formula & symmetry & method & result \\
\hline
SrAu2SiTe4 & I222 & r2SCAN+SOC & valence spin splitting 35 meV; valence spin splitting coefficient α 0.56 eV Å; conduction spin splitting 0.00 meV; conduction spin splitting coefficient α 0.11 eV Å \\
monoclinic PtAl$_{2}$Br$_{8}$ (platinum aluminum bromide) & No. 12 & r2SCAN+SOC & valence spin splitting 0.00 meV; valence spin splitting coefficient α 0.00 eV Å; conduction spin splitting 0.00 meV; conduction spin splitting coefficient α 0.00 eV Å \\
monoclinic Br$_{2}$ClSc$_{2}$ & No. 12 & r2SCAN+SOC & valence spin splitting 0.00 meV; valence spin splitting coefficient α 0.00 eV Å; conduction spin splitting 0.00 meV; conduction spin splitting coefficient α 0.00 eV Å \\
orthorhombic Tl$_{2}$GaF$_{5}$ (thallium gallium fluoride) & No. 63 & r2SCAN+SOC & valence spin splitting 0.00 meV; valence spin splitting coefficient α 0.00 eV Å; conduction spin splitting 0.00 meV; conduction spin splitting coefficient α 0.00 eV Å \\
monoclinic InGaTe$_{3}$ (indium gallium telluride) & No. 14 & r2SCAN+SOC & valence spin splitting 0.00 meV; valence spin splitting coefficient α 0.00 eV Å; conduction spin splitting 0.00 meV; conduction spin splitting coefficient α 0.00 eV Å \\
Sr5P3F & P63/mcm & r2SCAN+SOC & valence spin splitting 0.00 meV; valence spin splitting coefficient α 0.00 eV Å; conduction spin splitting 0.00 meV; conduction spin splitting coefficient α 0.00 eV Å \\
BaIn2TiF8 & P2/m & r2SCAN+SOC & valence spin splitting 0.00 meV; valence spin splitting coefficient α 0.00 eV Å; conduction spin splitting 0.00 meV; conduction spin splitting coefficient α 0.00 eV Å \\
orthorhombic CsKS$_{3}$ (cesium potassium sulfide) & No. 36 & r2SCAN+SOC & valence spin splitting 1 meV; conduction spin splitting 0.00 meV \\
triclinic Br$_{2}$NiS$_{6}$ & No. 2 & r2SCAN+SOC & valence spin splitting 0.00 meV; valence spin splitting coefficient α 0.00 eV Å; conduction spin splitting 0.00 meV; conduction spin splitting coefficient α 0.00 eV Å \\
monoclinic intermetallic Cs$_{3}$NaMg$_{2}$Pb$_{2}$ & No. 6 & r2SCAN+SOC & valence spin splitting 270 meV; conduction spin splitting 28 meV; conduction spin splitting coefficient α 0.97 eV Å \\
trigonal AlLaO$_{8}$P$_{2}$ & No. 147 & r2SCAN+SOC & valence spin splitting 0.00 meV; valence spin splitting coefficient α 0.00 eV Å; conduction spin splitting 0.00 meV; conduction spin splitting coefficient α 0.00 eV Å \\
orthorhombic BaH$_{2}$P$_{2}$O$_{6}$·2H$_{2}$O & No. 20 & r2SCAN+SOC & valence spin splitting 0.00 meV; conduction spin splitting 0.00 meV \\
rhombohedral KBaAu$_{3}$H$_{6}$ (potassium barium gold hydride) & No. 146 & r2SCAN+SOC & valence spin splitting 110 meV; conduction spin splitting 19 meV; conduction spin splitting coefficient α 0.29 eV Å \\
orthorhombic Ca$_{3}$TaN$_{3}$ (calcium tantalum nitride) & No. 63 & r2SCAN+SOC & valence spin splitting 0.00 meV; valence spin splitting coefficient α 0.00 eV Å; conduction spin splitting 0.00 meV; conduction spin splitting coefficient α 0.00 eV Å \\
orthorhombic Y$_{2}$HgOsO$_{8}$ (yttrium mercury osmium oxide) & No. 65 & r2SCAN+SOC & valence spin splitting 0.00 meV; valence spin splitting coefficient α 0.00 eV Å; conduction spin splitting 0.00 meV; conduction spin splitting coefficient α 0.00 eV Å \\
Cs5Rb3Cl8 & R-3m & r2SCAN+SOC & valence spin splitting 0.00 meV; valence spin splitting coefficient α 0.00 eV Å; conduction spin splitting 0.00 meV; conduction spin splitting coefficient α 0.00 eV Å \\
orthorhombic PbV$_{2}$O$_{6}$ (lead vanadium oxide) & No. 62 & r2SCAN+SOC & valence spin splitting 0.00 meV; valence spin splitting coefficient α 0.00 eV Å; conduction spin splitting 0.00 meV; conduction spin splitting coefficient α 0.00 eV Å \\
cubic Rb$_{2}$HgCdF$_{6}$ (rubidium mercury cadmium fluoride) & No. 225 & r2SCAN+SOC & valence spin splitting 0.00 meV; valence spin splitting coefficient α 0.00 eV Å; conduction spin splitting 0.00 meV; conduction spin splitting coefficient α 0.00 eV Å \\
triclinic CdGaF$_{5}$·7H$_{2}$O & No. 2 & r2SCAN+SOC & valence spin splitting 0.00 meV; valence spin splitting coefficient α 0.00 eV Å; conduction spin splitting 0.00 meV; conduction spin splitting coefficient α 0.00 eV Å \\
Ti2ON2 & P1 & r2SCAN+SOC & valence spin splitting 4 meV; conduction spin splitting 0.00 meV \\
monoclinic BrIOSr$_{2}$ & No. 12 & r2SCAN+SOC & valence spin splitting 0.00 meV; valence spin splitting coefficient α 0.00 eV Å; conduction spin splitting 0.00 meV; conduction spin splitting coefficient α 0.00 eV Å \\
monoclinic C$_{8}$H$_{6}$Cu$_{2}$I$_{2}$N$_{2}$ & No. 14 & r2SCAN+SOC & valence spin splitting 0.00 meV; valence spin splitting coefficient α 0.00 eV Å; conduction spin splitting 0.00 meV; conduction spin splitting coefficient α 0.00 eV Å \\
orthorhombic Li$_{2}$LaTcN$_{4}$ (lithium lanthanum technetium nitride) & No. 31 & r2SCAN+SOC & valence spin splitting 0.00 meV; conduction spin splitting 1 meV \\
monoclinic CNa$_{2}$S$_{3}$ & No. 15 & r2SCAN+SOC & valence spin splitting 0.00 meV; valence spin splitting coefficient α 0.00 eV Å; conduction spin splitting 0.00 meV; conduction spin splitting coefficient α 0.00 eV Å \\
monoclinic BrCa$_{4}$PS$_{2}$ & No. 10 & r2SCAN+SOC & valence spin splitting 0.00 meV; valence spin splitting coefficient α 0.00 eV Å; conduction spin splitting 0.00 meV; conduction spin splitting coefficient α 0.00 eV Å \\
triclinic C$_{10}$H$_{14}$CdN$_{4}$O$_{4}$ & No. 2 & r2SCAN+SOC & valence spin splitting 0.00 meV; valence spin splitting coefficient α 0.00 eV Å; conduction spin splitting 0.00 meV; conduction spin splitting coefficient α 0.00 eV Å \\
tetragonal Ba$_{2}$Ca$_{2}$P$_{2}$Se & No. 139 & r2SCAN+SOC & valence spin splitting 0.00 meV; valence spin splitting coefficient α 0.00 eV Å; conduction spin splitting 0.00 meV; conduction spin splitting coefficient α 0.00 eV Å \\
orthorhombic InSbSe$_{3}$ & No. 62 & r2SCAN+SOC & valence spin splitting 0.00 meV; valence spin splitting coefficient α 0.00 eV Å; conduction spin splitting 0.00 meV; conduction spin splitting coefficient α 0.00 eV Å \\
monoclinic C$_{14}$H$_{16}$ClNO$_{2}$ & No. 4 & r2SCAN+SOC & valence spin splitting 0.00 meV; conduction spin splitting 0.00 meV \\
monoclinic Na$_{2}$Tl$_{3}$Br$_{5}$ (sodium thallium bromide) & No. 12 & r2SCAN+SOC & valence spin splitting 0.00 meV; valence spin splitting coefficient α 0.00 eV Å; conduction spin splitting 0.00 meV; conduction spin splitting coefficient α 0.00 eV Å \\
C10H9N & P21/c & r2SCAN+SOC & valence spin splitting 0.00 meV; valence spin splitting coefficient α 0.00 eV Å; conduction spin splitting 0.00 meV; conduction spin splitting coefficient α 0.00 eV Å \\
tetragonal F$_{5}$HMg$_{2}$Rb$_{2}$ & No. 123 & r2SCAN+SOC & valence spin splitting 0.00 meV; valence spin splitting coefficient α 0.00 eV Å; conduction spin splitting 0.00 meV; conduction spin splitting coefficient α 0.00 eV Å \\